Relaxed structures from a DFT study of S substituting for Ir at the coincidence interface of IrAl(110) with O-terminated α-quartz SiO2(0001)

They can include metastable forms and reference structures, such as a clean host or a free molecule. Learned potentials proposed many of the starting structures, and made any amorphous part.

A slab (Al63Ir62O72SSi30), relaxed in r2SCAN with the first 38 atoms held:
228
Lattice="0 8.4671 0 -14.9678 0 0 0 0 37.18" pbc="T T F"
Si -12.215 1.579 15.008
Si -9.733 5.807 15.061
Si -14.733 5.739 15.227
Si -7.29 1.727 15.259
Si -2.18 1.705 15.303
Si -4.706 5.992 15.285
O -13.592 0.952 15.493
O -0.994 4.904 15.822
O -10.976 5.304 15.922
O -5.91 1.82 16.134
O -8.476 5.984 16.102
O -3.346 6.146 16.165
O -8.473 1.477 16.342
O -11.264 1.665 16.34
O -3.3 1.253 16.43
O -0.937 1.65 16.403
O -5.817 5.534 16.43
O -13.713 5.913 16.502
Al -14.182 0.908 17.114
Al -2.096 5.154 17.146
Al -4.886 0.878 17.309
Al -7.585 5.045 17.321
Al -10.785 0.637 17.728
Al -10.874 5.057 17.655
Al -1.925 0.715 17.847
Al -7.863 0.76 17.882
Al -13.788 4.834 17.921
Ir -12.205 2.905 18.034
Al -4.857 4.988 17.969
Ir -9.213 7.127 18.039
Ir -6.293 2.949 18.109
Ir -0.476 2.998 18.096
Ir -9.199 3.079 18.081
Ir -3.297 3.081 18.127
Ir -3.395 7.19 18.108
Ir -12.468 7.272 18.088
Ir -6.241 7.305 18.103
Ir -0.278 7.27 18.103
O -8.784 2.973 6.512
O -11.351 7.251 6.539
O -6.067 7.253 6.507
O -13.939 2.915 6.643
O -3.562 3.072 6.628
O -1.344 7.321 6.619
O -4.602 2.248 7.549
O -7.073 6.503 7.525
O -12.172 6.411 7.647
O -2.258 6.451 7.624
O -9.66 2.238 7.652
O -14.809 2.133 7.754
Si -8.688 3.485 8.043
Si -11.263 7.684 8.095
Si -6.127 7.717 8.053
Si -13.859 3.382 8.19
Si -3.712 3.447 8.193
Si -1.346 7.67 8.198
O -6.767 0.635 8.503
O -9.305 4.87 8.516
O -11.972 0.528 8.653
O -14.519 4.74 8.696
O -4.416 4.788 8.687
O -2.049 0.507 8.782
O -7.415 3.15 8.979
O -9.952 7.381 8.99
O -12.582 3.053 9.117
O -4.96 7.346 9.105
O -0.108 7.289 9.157
O -2.58 3.05 9.274
Si -6.921 1.759 9.642
Si -9.425 6.001 9.655
Si -12.03 1.68 9.776
Si -14.522 5.912 9.802
Si -4.468 5.964 9.783
Si -2.072 1.651 9.912
O -10.562 1.951 10.392
O -5.516 2.028 10.404
O -13.037 6.184 10.368
O -3.012 6.206 10.443
O -7.993 6.26 10.367
O -0.61 1.881 10.551
O -8.012 1.25 10.715
O -10.497 5.495 10.755
O -13.052 1.205 10.944
O -0.546 5.467 11.013
O -5.508 5.553 10.954
O -3.106 1.201 11.082
Si -9.444 1.414 11.431
Si -11.935 5.699 11.453
Si -7.003 5.727 11.534
Si -4.589 1.52 11.633
Si -2.013 5.74 11.629
Si -14.474 1.467 11.662
O -9.861 8.439 12.018
O -12.391 4.293 12.091
O -7.499 4.297 12.092
O -5.233 0.207 12.311
O -2.578 4.406 12.345
O -14.939 0.131 12.438
O -9.312 2.477 12.639
O -11.837 6.823 12.606
O -14.356 2.675 12.725
O -1.956 6.907 12.741
O -4.504 2.666 12.771
O -6.984 6.782 12.764
Si -10.816 7.914 13.216
Si -8.434 3.673 13.255
Si -13.298 3.753 13.312
Si -6.14 7.972 13.447
Si -3.545 3.759 13.459
Si -0.985 7.943 13.508
O -11.605 0.706 13.805
O -9.402 4.804 13.839
O -14.094 4.984 13.963
O -7.147 0.54 14.162
O -1.943 0.605 14.17
O -4.499 4.86 14.162
O -12.371 3.077 14.431
O -9.95 7.266 14.4
O -7.509 3.116 14.464
O -2.626 3.065 14.602
O -5.147 7.372 14.591
O -0.204 7.2 14.695
Ir -9.326 0.694 20.048
Al -13.788 2.791 19.976
Al -10.787 2.82 20.024
Al -10.816 7.042 19.96
Al -1.823 7.044 20.03
Ir -12.29 0.701 20.073
Ir -6.334 0.717 20.11
Ir -3.339 0.708 20.08
Ir -0.35 0.739 20.088
Al -7.813 2.832 20.066
Al -4.823 2.808 20.083
Al -1.851 2.841 20.113
Ir -12.311 4.929 20.051
Ir -9.328 4.946 20.083
Ir -6.334 4.944 20.098
Ir -0.327 4.934 20.078
Ir -3.324 4.964 20.134
Al -7.812 7.037 20.057
Al -13.823 7.066 20.099
Al -4.831 7.069 20.112
Al -13.793 0.714 22.125
Al -10.831 0.704 22.127
Al -7.831 0.706 22.141
Al -1.842 0.71 22.129
Al -13.818 4.934 22.128
Al -10.806 4.94 22.133
Al -4.828 0.709 22.159
Ir -12.311 2.828 22.167
Ir -9.32 2.805 22.185
Ir -6.331 2.824 22.212
Ir -3.337 2.826 22.205
Ir -0.329 2.815 22.195
Al -7.84 4.944 22.157
Al -4.833 4.945 22.161
Al -1.82 4.945 22.166
Ir -12.307 7.035 22.171
Ir -9.33 7.062 22.18
Ir -6.334 7.05 22.206
Ir -3.325 7.054 22.212
Ir -0.344 7.059 22.186
Ir -12.31 0.692 24.254
Ir -9.327 0.7 24.282
Ir -6.336 0.691 24.274
Ir -3.328 0.693 24.261
Ir -0.33 0.686 24.251
Al -13.812 2.817 24.289
Al -10.827 2.816 24.282
Al -7.82 2.824 24.306
Al -4.819 2.821 24.31
Al -1.832 2.814 24.299
Ir -12.317 4.933 24.27
Ir -9.326 4.928 24.286
Ir -6.326 4.942 24.298
Ir -3.323 4.927 24.291
Ir -0.337 4.934 24.29
Al -13.813 7.048 24.284
Al -7.836 7.049 24.292
Al -4.816 7.046 24.312
Al -1.832 7.049 24.317
Al -10.817 7.052 24.281
Ir -12.308 7.081 26.35
Al -13.818 0.698 26.39
Al -10.82 0.705 26.432
Al -7.824 0.707 26.401
Al -4.856 0.693 26.365
Al -1.791 0.674 26.377
Ir -12.316 2.788 26.354
Ir -9.33 2.819 26.382
Ir -6.33 2.819 26.368
Ir -3.32 2.76 26.383
Ir -0.332 2.776 26.362
Al -13.815 4.925 26.415
Al -10.856 4.934 26.405
Al -7.825 4.933 26.441
Al -4.787 4.921 26.428
Al -1.84 4.927 26.44
Ir -6.347 7.046 26.384
Ir -9.329 7.054 26.379
Ir -3.33 7.065 26.371
Ir -0.313 7.06 26.387
Ir -3.317 0.643 28.374
Ir -0.334 0.768 28.449
Ir -12.347 4.945 28.414
Ir -0.347 4.992 28.411
Ir -12.333 0.721 28.48
Ir -9.327 0.72 28.497
Ir -6.269 0.73 28.457
Al -7.777 2.777 28.545
Ir -9.325 4.95 28.488
Ir -6.316 4.977 28.492
Ir -3.326 5.176 28.507
Al -13.875 2.874 28.639
Al -10.85 2.905 28.555
Al -10.852 6.994 28.555
Al -13.791 7.053 28.628
Al -7.809 7.15 28.569
Al -4.886 7.1 28.62
Ir -4.662 2.932 28.779
Ir -1.939 2.923 28.828
Al -1.747 7.085 28.846
Al -10.841 0.704 30.343
Al -4.802 1.154 30.417
Al -7.841 4.969 30.369
Al -2.103 1.203 30.536
Al -3.321 3.698 30.653
S -0.583 8.057 30.729

A slab (Al63Ir63O72Si30), relaxed in r2SCAN with the first 38 atoms held:
228
Lattice="0 8.4671 0 -14.9678 0 0 0 0 37.18" pbc="T T F"
Si -12.215 1.579 15.008
Si -9.733 5.807 15.061
Si -14.733 5.739 15.227
Si -7.29 1.727 15.259
Si -2.18 1.705 15.303
Si -4.706 5.992 15.285
O -13.592 0.952 15.493
O -0.994 4.904 15.822
O -10.976 5.304 15.922
O -5.91 1.82 16.134
O -8.476 5.984 16.102
O -3.346 6.146 16.165
O -8.473 1.477 16.342
O -11.264 1.665 16.34
O -3.3 1.253 16.43
O -0.937 1.65 16.403
O -5.817 5.534 16.43
O -13.713 5.913 16.502
Al -14.182 0.908 17.114
Al -2.096 5.154 17.146
Al -4.886 0.878 17.309
Al -7.585 5.045 17.321
Al -10.785 0.637 17.728
Al -10.874 5.057 17.655
Al -1.925 0.715 17.847
Al -7.863 0.76 17.882
Al -13.788 4.834 17.921
Ir -12.205 2.905 18.034
Al -4.857 4.988 17.969
Ir -9.213 7.127 18.039
Ir -6.293 2.949 18.109
Ir -0.476 2.998 18.096
Ir -9.199 3.079 18.081
Ir -3.297 3.081 18.127
Ir -3.395 7.19 18.108
Ir -12.468 7.272 18.088
Ir -6.241 7.305 18.103
Ir -0.278 7.27 18.103
O -8.783 2.973 6.511
O -11.352 7.249 6.539
O -6.067 7.253 6.505
O -13.94 2.916 6.643
O -3.561 3.074 6.626
O -1.344 7.325 6.618
O -4.601 2.25 7.547
O -7.072 6.505 7.524
O -12.173 6.41 7.647
O -2.258 6.453 7.622
O -9.659 2.239 7.652
O -14.81 2.132 7.753
Si -8.687 3.486 8.041
Si -11.265 7.683 8.094
Si -6.126 7.719 8.051
Si -13.861 3.381 8.19
Si -3.711 3.449 8.191
Si -1.346 7.671 8.197
O -6.765 0.638 8.5
O -9.305 4.871 8.514
O -11.973 0.528 8.65
O -14.521 4.74 8.696
O -4.414 4.79 8.685
O -2.05 0.507 8.784
O -7.415 3.151 8.978
O -9.954 7.381 8.99
O -12.585 3.052 9.118
O -4.96 7.348 9.103
O -0.107 7.289 9.156
O -2.579 3.052 9.272
Si -6.921 1.76 9.641
Si -9.426 6.001 9.654
Si -12.032 1.678 9.776
Si -14.523 5.912 9.802
Si -4.468 5.965 9.782
Si -2.071 1.653 9.912
O -10.564 1.95 10.392
O -5.516 2.027 10.404
O -13.037 6.183 10.368
O -3.012 6.207 10.443
O -7.994 6.26 10.367
O -0.609 1.883 10.55
O -8.013 1.249 10.711
O -10.498 5.493 10.753
O -13.053 1.201 10.942
O -0.546 5.469 11.014
O -5.508 5.554 10.952
O -3.106 1.204 11.082
Si -9.444 1.414 11.43
Si -11.935 5.699 11.453
Si -7.002 5.728 11.533
Si -4.59 1.521 11.633
Si -2.014 5.74 11.629
Si -14.474 1.466 11.661
O -9.859 8.439 12.019
O -12.39 4.293 12.092
O -7.497 4.298 12.093
O -5.231 0.207 12.311
O -2.579 4.405 12.343
O -14.943 0.13 12.436
O -9.311 2.478 12.636
O -11.836 6.824 12.604
O -14.353 2.674 12.725
O -1.957 6.905 12.743
O -4.506 2.667 12.771
O -6.984 6.784 12.763
Si -10.816 7.914 13.216
Si -8.434 3.673 13.255
Si -13.298 3.753 13.312
Si -6.139 7.972 13.446
Si -3.546 3.759 13.459
Si -0.986 7.942 13.508
O -11.605 0.706 13.804
O -9.402 4.804 13.839
O -14.095 4.982 13.963
O -7.146 0.54 14.161
O -1.944 0.604 14.171
O -4.498 4.86 14.161
O -12.371 3.077 14.431
O -9.951 7.266 14.4
O -7.51 3.116 14.464
O -2.625 3.064 14.601
O -5.148 7.372 14.591
O -0.202 7.199 14.694
Ir -9.327 0.694 20.047
Al -13.79 2.794 19.979
Al -10.789 2.821 20.025
Al -10.817 7.043 19.96
Al -1.823 7.047 20.03
Ir -12.291 0.703 20.074
Ir -6.333 0.718 20.109
Ir -3.339 0.71 20.08
Ir -0.351 0.742 20.088
Al -7.812 2.832 20.066
Al -4.822 2.809 20.086
Al -1.85 2.843 20.116
Ir -12.312 4.929 20.052
Ir -9.331 4.946 20.081
Ir -6.334 4.944 20.096
Ir -0.327 4.937 20.078
Ir -3.322 4.965 20.134
Al -7.813 7.037 20.055
Al -13.823 7.069 20.099
Al -4.83 7.071 20.11
Al -13.795 0.718 22.129
Al -10.831 0.706 22.125
Al -7.831 0.707 22.139
Al -1.841 0.715 22.131
Al -13.819 4.936 22.13
Al -10.809 4.94 22.135
Al -4.826 0.713 22.159
Ir -12.312 2.83 22.171
Ir -9.321 2.805 22.185
Ir -6.33 2.824 22.213
Ir -3.336 2.827 22.211
Ir -0.331 2.818 22.199
Al -7.844 4.942 22.15
Al -4.832 4.944 22.158
Al -1.817 4.947 22.168
Ir -12.307 7.038 22.171
Ir -9.333 7.062 22.178
Ir -6.336 7.05 22.199
Ir -3.324 7.057 22.207
Ir -0.342 7.067 22.184
Ir -12.306 0.695 24.255
Ir -9.328 0.699 24.278
Ir -6.335 0.691 24.271
Ir -3.327 0.693 24.269
Ir -0.331 0.697 24.258
Al -13.817 2.825 24.299
Al -10.827 2.82 24.286
Al -7.817 2.82 24.311
Al -4.812 2.819 24.321
Al -1.837 2.82 24.324
Ir -12.319 4.938 24.277
Ir -9.326 4.926 24.284
Ir -6.335 4.937 24.286
Ir -3.323 4.934 24.287
Ir -0.334 4.939 24.285
Al -7.84 7.049 24.284
Al -4.826 7.047 24.292
Al -13.808 7.051 24.279
Al -10.82 7.051 24.283
Al -1.824 7.052 24.312
Al -13.807 0.711 26.376
Al -10.815 0.706 26.433
Al -7.823 0.702 26.392
Al -4.857 0.696 26.361
Al -1.789 0.703 26.387
Ir -12.311 2.797 26.358
Ir -9.324 2.816 26.384
Ir -6.322 2.812 26.384
Ir -3.33 2.781 26.416
Ir -0.326 2.813 26.38
Al -10.853 4.934 26.407
Al -7.827 4.925 26.439
Al -4.825 4.916 26.375
Al -1.814 4.924 26.438
Ir -9.33 7.05 26.374
Ir -6.351 7.038 26.37
Ir -12.313 7.081 26.362
Ir -3.336 7.062 26.355
Ir -0.304 7.059 26.376
Al -13.825 4.933 26.459
Ir -3.359 0.646 28.369
Ir -6.285 0.682 28.447
Ir -0.287 0.749 28.416
Ir -12.316 4.939 28.429
Ir -3.394 5.049 28.399
Ir -12.31 0.746 28.482
Ir -9.31 0.71 28.493
Ir -9.32 4.938 28.49
Ir -6.316 4.955 28.482
Ir -0.366 4.956 28.482
Al -7.756 2.76 28.56
Al -13.887 2.869 28.636
Al -10.83 2.894 28.56
Al -10.827 6.996 28.556
Al -1.923 7.035 28.557
Al -7.818 7.119 28.558
Al -4.874 7.05 28.582
Al -13.711 7.064 28.671
Ir -1.942 2.842 28.938
Ir -4.692 2.869 28.949
Ir -0.451 7.21 30.344
Al -10.815 0.698 30.35
Al -1.785 0.78 30.421
Al -4.794 0.974 30.419
Al -7.828 4.952 30.366
Al -3.225 3.905 30.639

A slab (Al63Ir62O72SSi30), relaxed in r2SCAN with the first 38 atoms held:
228
Lattice="0 8.4671 0 -14.9678 0 0 0 0 37.18" pbc="T T F"
Si -12.215 1.579 15.008
Si -9.733 5.807 15.061
Si -14.733 5.739 15.227
Si -7.29 1.727 15.259
Si -2.18 1.705 15.303
Si -4.706 5.992 15.285
O -13.592 0.952 15.493
O -0.994 4.904 15.822
O -10.976 5.304 15.922
O -5.91 1.82 16.134
O -8.476 5.984 16.102
O -3.346 6.146 16.165
O -8.473 1.477 16.342
O -11.264 1.665 16.34
O -3.3 1.253 16.43
O -0.937 1.65 16.403
O -5.817 5.534 16.43
O -13.713 5.913 16.502
Al -14.182 0.908 17.114
Al -2.096 5.154 17.146
Al -4.886 0.878 17.309
Al -7.585 5.045 17.321
Al -10.785 0.637 17.728
Al -10.874 5.057 17.655
Al -1.925 0.715 17.847
Al -7.863 0.76 17.882
Al -13.788 4.834 17.921
Ir -12.205 2.905 18.034
Al -4.857 4.988 17.969
Ir -9.213 7.127 18.039
Ir -6.293 2.949 18.109
Ir -0.476 2.998 18.096
Ir -9.199 3.079 18.081
Ir -3.297 3.081 18.127
Ir -3.395 7.19 18.108
Ir -12.468 7.272 18.088
Ir -6.241 7.305 18.103
Ir -0.278 7.27 18.103
O -8.786 2.972 6.511
O -11.35 7.254 6.538
O -6.068 7.25 6.505
O -13.937 2.914 6.642
O -3.56 3.07 6.628
O -1.343 7.319 6.617
O -4.6 2.245 7.548
O -7.072 6.5 7.525
O -12.17 6.41 7.644
O -2.257 6.448 7.623
O -9.66 2.235 7.652
O -14.806 2.131 7.753
Si -8.688 3.482 8.043
Si -11.262 7.682 8.095
Si -6.126 7.713 8.052
Si -13.856 3.38 8.189
Si -3.711 3.444 8.193
Si -1.345 7.667 8.197
O -6.767 0.631 8.504
O -9.306 4.866 8.518
O -11.972 0.524 8.656
O -14.516 4.738 8.696
O -4.416 4.784 8.689
O -2.048 0.505 8.781
O -7.414 3.147 8.977
O -9.95 7.379 8.989
O -12.579 3.052 9.115
O -4.958 7.343 9.102
O -0.106 7.287 9.155
O -2.579 3.048 9.274
Si -6.919 1.757 9.642
Si -9.423 6 9.656
Si -12.028 1.679 9.776
Si -14.519 5.911 9.801
Si -4.466 5.961 9.783
Si -2.07 1.648 9.911
O -10.559 1.95 10.39
O -5.513 2.025 10.402
O -13.034 6.183 10.366
O -3.009 6.202 10.44
O -7.99 6.259 10.365
O -0.608 1.876 10.55
O -8.009 1.249 10.717
O -10.494 5.497 10.758
O -13.049 1.209 10.946
O -0.542 5.467 11.013
O -5.505 5.554 10.956
O -3.104 1.198 11.081
Si -9.442 1.413 11.431
Si -11.933 5.7 11.454
Si -7 5.727 11.533
Si -4.587 1.521 11.631
Si -2.009 5.742 11.627
Si -14.472 1.469 11.663
O -9.86 8.439 12.018
O -12.387 4.294 12.092
O -7.497 4.298 12.093
O -5.231 0.211 12.315
O -14.932 0.134 12.445
O -2.571 4.411 12.351
O -9.311 2.478 12.637
O -11.838 6.826 12.605
O -14.357 2.681 12.723
O -1.953 6.914 12.733
O -4.501 2.672 12.764
O -6.983 6.785 12.762
Si -10.816 7.915 13.216
Si -8.433 3.673 13.255
Si -13.297 3.755 13.312
Si -6.14 7.973 13.447
Si -3.543 3.762 13.459
Si -0.983 7.945 13.507
O -11.603 0.707 13.805
O -9.402 4.802 13.84
O -14.092 4.986 13.963
O -7.148 0.538 14.163
O -1.944 0.605 14.17
O -4.499 4.859 14.162
O -12.373 3.077 14.431
O -9.95 7.266 14.399
O -7.508 3.115 14.463
O -2.627 3.064 14.602
O -5.148 7.372 14.59
O -0.206 7.199 14.695
Ir -9.323 0.693 20.049
Al -13.789 2.793 19.975
Al -10.787 2.82 20.021
Ir -12.31 4.932 20.048
Al -10.814 7.044 19.958
Al -1.824 7.046 20.029
Ir -12.29 0.702 20.073
Ir -6.331 0.715 20.111
Ir -3.338 0.707 20.087
Ir -0.353 0.741 20.091
Al -7.811 2.83 20.064
Al -4.822 2.806 20.084
Al -1.852 2.84 20.115
Ir -9.326 4.946 20.078
Ir -6.333 4.941 20.097
Ir -0.33 4.936 20.078
Ir -3.325 4.962 20.137
Al -7.812 7.037 20.057
Al -13.824 7.069 20.098
Al -4.829 7.069 20.112
Al -13.796 0.718 22.127
Al -10.827 0.707 22.122
Al -7.825 0.704 22.146
Al -1.844 0.712 22.14
Al -13.819 4.938 22.119
Al -10.798 4.943 22.121
Al -4.829 0.706 22.165
Ir -12.31 2.829 22.16
Ir -9.316 2.805 22.181
Ir -6.329 2.818 22.211
Ir -3.341 2.821 22.216
Ir -0.332 2.817 22.197
Al -7.839 4.943 22.15
Al -4.836 4.943 22.159
Al -1.823 4.945 22.166
Ir -12.302 7.042 22.167
Ir -6.333 7.048 22.204
Ir -9.327 7.064 22.182
Ir -3.325 7.053 22.217
Ir -0.348 7.068 22.186
Ir -12.305 4.931 24.238
Ir -12.304 0.706 24.251
Ir -9.322 0.706 24.284
Ir -6.327 0.692 24.291
Ir -3.338 0.69 24.294
Ir -0.339 0.698 24.268
Al -13.815 2.821 24.288
Al -10.818 2.821 24.27
Al -7.81 2.822 24.308
Al -4.826 2.818 24.326
Al -1.837 2.816 24.305
Ir -9.317 4.931 24.278
Ir -6.331 4.931 24.283
Ir -3.336 4.925 24.292
Ir -0.34 4.938 24.271
Al -4.827 7.044 24.307
Al -1.829 7.049 24.327
Al -13.805 7.055 24.259
Al -10.818 7.057 24.288
Al -7.838 7.051 24.297
Ir -12.292 2.815 26.343
Al -13.767 4.931 26.341
Ir -12.321 7.066 26.342
Al -13.793 0.72 26.36
Al -10.817 0.706 26.43
Al -7.809 0.71 26.398
Al -4.86 0.695 26.419
Al -1.825 0.693 26.389
Ir -9.313 2.833 26.375
Ir -3.34 2.812 26.424
Ir -0.362 2.836 26.383
Ir -6.309 2.864 26.41
Al -7.816 4.942 26.447
Al -4.82 4.932 26.434
Al -1.889 4.932 26.425
Al -10.833 4.951 26.382
Ir -6.343 7.021 26.373
Ir -3.34 7.032 26.387
Ir -0.286 7.048 26.374
Ir -9.33 7.059 26.387
Ir -3.297 0.593 28.426
Ir -6.368 0.75 28.418
Ir -0.304 0.738 28.4
Ir -12.363 4.876 28.426
Ir -0.293 4.956 28.355
Ir -9.33 0.723 28.488
Ir -12.304 0.828 28.478
Ir -9.326 4.969 28.482
Al -13.845 2.826 28.587
Al -7.829 2.797 28.559
Al -10.816 2.911 28.565
Ir -6.302 5.09 28.57
Ir -3.397 5.153 28.589
Al -10.972 7.013 28.557
Al -1.713 7.07 28.572
Al -7.833 7.16 28.579
Al -4.705 2.644 28.703
Al -4.908 7.201 28.673
Ir -1.858 2.86 28.794
Ir -13.776 7.159 28.815
Al -1.82 1.043 30.326
S -4.848 4.226 30.309
Al -10.821 0.736 30.375
Al -1.608 4.578 30.436
Al -7.975 5.002 30.442
Al -13.846 5.408 30.417

A slab (Al63Ir63O72Si30), relaxed in r2SCAN with the first 38 atoms held:
228
Lattice="0 8.4671 0 -14.9678 0 0 0 0 37.18" pbc="T T F"
Si -12.215 1.579 15.008
Si -9.733 5.807 15.061
Si -14.733 5.739 15.227
Si -7.29 1.727 15.259
Si -2.18 1.705 15.303
Si -4.706 5.992 15.285
O -13.592 0.952 15.493
O -0.994 4.904 15.822
O -10.976 5.304 15.922
O -5.91 1.82 16.134
O -8.476 5.984 16.102
O -3.346 6.146 16.165
O -8.473 1.477 16.342
O -11.264 1.665 16.34
O -3.3 1.253 16.43
O -0.937 1.65 16.403
O -5.817 5.534 16.43
O -13.713 5.913 16.502
Al -14.182 0.908 17.114
Al -2.096 5.154 17.146
Al -4.886 0.878 17.309
Al -7.585 5.045 17.321
Al -10.785 0.637 17.728
Al -10.874 5.057 17.655
Al -1.925 0.715 17.847
Al -7.863 0.76 17.882
Al -13.788 4.834 17.921
Ir -12.205 2.905 18.034
Al -4.857 4.988 17.969
Ir -9.213 7.127 18.039
Ir -6.293 2.949 18.109
Ir -0.476 2.998 18.096
Ir -9.199 3.079 18.081
Ir -3.297 3.081 18.127
Ir -3.395 7.19 18.108
Ir -12.468 7.272 18.088
Ir -6.241 7.305 18.103
Ir -0.278 7.27 18.103
O -8.784 2.971 6.511
O -11.351 7.249 6.538
O -6.065 7.251 6.503
O -13.938 2.915 6.641
O -3.559 3.074 6.624
O -1.341 7.325 6.615
O -4.6 2.249 7.543
O -7.072 6.504 7.521
O -12.172 6.409 7.646
O -2.256 6.453 7.618
O -14.809 2.132 7.75
O -9.66 2.237 7.652
Si -8.688 3.484 8.041
Si -6.125 7.717 8.049
Si -11.264 7.682 8.094
Si -13.86 3.38 8.188
Si -3.71 3.447 8.189
Si -1.344 7.67 8.195
O -6.764 0.637 8.497
O -9.305 4.871 8.513
O -11.972 0.528 8.649
O -14.521 4.738 8.694
O -4.416 4.787 8.684
O -2.048 0.505 8.783
O -7.416 3.15 8.977
O -9.954 7.38 8.99
O -12.584 3.052 9.117
O -4.96 7.346 9.102
O -0.105 7.288 9.153
O -2.578 3.05 9.27
Si -6.921 1.758 9.639
Si -9.425 6 9.654
Si -12.031 1.678 9.775
Si -14.52 5.912 9.799
Si -4.467 5.963 9.78
Si -2.07 1.652 9.91
O -10.563 1.95 10.39
O -5.516 2.025 10.402
O -13.034 6.181 10.364
O -3.009 6.203 10.438
O -7.991 6.259 10.364
O -0.608 1.882 10.548
O -8.013 1.245 10.709
O -10.495 5.493 10.755
O -13.052 1.201 10.942
O -0.543 5.47 11.013
O -5.506 5.553 10.952
O -3.105 1.203 11.08
Si -9.443 1.413 11.429
Si -11.934 5.699 11.452
Si -7.001 5.728 11.531
Si -4.589 1.522 11.631
Si -2.012 5.74 11.627
Si -14.473 1.467 11.66
O -9.859 8.439 12.018
O -12.389 4.293 12.091
O -7.497 4.299 12.092
O -5.228 0.209 12.313
O -2.574 4.406 12.345
O -14.94 0.131 12.438
O -9.309 2.478 12.634
O -11.838 6.825 12.602
O -14.354 2.676 12.723
O -1.957 6.909 12.737
O -4.505 2.671 12.766
O -6.983 6.786 12.76
Si -10.816 7.915 13.215
Si -8.433 3.674 13.254
Si -13.298 3.754 13.311
Si -6.138 7.973 13.446
Si -3.544 3.761 13.457
Si -0.986 7.943 13.506
O -11.605 0.707 13.803
O -9.402 4.804 13.839
O -14.095 4.984 13.962
O -7.147 0.541 14.16
O -1.944 0.604 14.17
O -4.497 4.861 14.16
O -12.372 3.077 14.431
O -9.952 7.266 14.399
O -7.51 3.116 14.464
O -2.627 3.064 14.601
O -5.148 7.372 14.591
O -0.204 7.199 14.693
Ir -9.328 0.694 20.048
Al -13.791 2.792 19.979
Al -10.79 2.819 20.024
Al -10.818 7.045 19.96
Al -1.821 7.048 20.03
Ir -12.293 0.701 20.079
Ir -6.332 0.718 20.106
Ir -3.336 0.709 20.083
Ir -0.351 0.742 20.093
Al -7.814 2.831 20.064
Al -4.821 2.809 20.082
Al -1.849 2.841 20.116
Ir -12.314 4.929 20.053
Ir -9.335 4.947 20.077
Ir -6.337 4.946 20.089
Ir -0.327 4.936 20.081
Ir -3.32 4.965 20.132
Al -7.816 7.039 20.056
Al -13.824 7.068 20.101
Al -4.83 7.072 20.11
Al -13.801 0.715 22.137
Al -10.83 0.704 22.13
Al -7.829 0.708 22.141
Al -1.841 0.715 22.142
Al -13.817 4.936 22.133
Al -10.811 4.941 22.13
Al -7.846 4.945 22.14
Al -4.835 4.947 22.146
Al -4.828 0.714 22.16
Ir -12.315 2.825 22.172
Ir -9.324 2.807 22.18
Ir -6.33 2.825 22.197
Ir -3.337 2.826 22.209
Ir -0.33 2.817 22.205
Al -1.816 4.946 22.164
Ir -12.307 7.039 22.176
Ir -9.337 7.062 22.179
Ir -6.337 7.054 22.193
Ir -3.322 7.059 22.211
Ir -0.345 7.067 22.191
Ir -12.309 0.695 24.266
Ir -9.329 0.701 24.281
Ir -6.329 0.706 24.27
Ir -3.334 0.705 24.286
Ir -0.338 0.693 24.279
Al -13.815 2.819 24.308
Al -10.83 2.817 24.28
Al -7.815 2.819 24.295
Al -4.819 2.821 24.32
Al -1.839 2.817 24.32
Ir -12.312 4.928 24.271
Ir -9.327 4.927 24.272
Ir -6.337 4.933 24.252
Ir -3.328 4.929 24.271
Ir -0.336 4.935 24.283
Al -13.81 7.047 24.279
Al -10.824 7.049 24.299
Al -7.844 7.058 24.282
Al -4.828 7.059 24.285
Al -1.827 7.054 24.327
Al -4.817 4.941 26.349
Ir -6.347 7.038 26.317
Al -13.804 0.712 26.381
Al -10.822 0.697 26.435
Al -7.794 0.705 26.4
Al -4.865 0.714 26.405
Al -1.832 0.698 26.411
Ir -12.296 2.805 26.368
Ir -9.32 2.814 26.363
Ir -3.329 2.82 26.439
Ir -0.352 2.816 26.39
Ir -6.323 2.862 26.372
Al -13.805 4.923 26.416
Al -10.805 4.938 26.418
Al -7.853 4.944 26.409
Al -1.852 4.939 26.415
Ir -0.3 7.041 26.393
Ir -12.331 7.058 26.373
Ir -9.333 7.052 26.385
Ir -3.352 7.054 26.354
Ir -3.342 0.597 28.423
Ir -6.323 0.709 28.423
Ir -0.318 0.694 28.426
Ir -12.315 4.835 28.443
Ir -0.338 4.929 28.438
Ir -6.276 5.034 28.377
Ir -3.421 5.065 28.434
Ir -9.324 0.689 28.481
Ir -12.307 0.803 28.491
Al -7.811 2.756 28.523
Ir -9.24 4.936 28.54
Al -13.886 2.8 28.624
Al -10.765 2.883 28.58
Al -10.926 6.971 28.567
Al -1.785 7.024 28.571
Al -7.805 7.107 28.572
Al -4.874 7.117 28.717
Ir -13.763 7.099 28.806
Al -4.715 2.716 28.894
Ir -1.875 2.844 28.867
Al -1.84 0.967 30.33
Al -10.812 0.703 30.362
Al -7.618 4.762 30.422
Al -13.779 5.331 30.381
Ir -5.129 4.42 30.611
Al -2.701 4.183 30.651
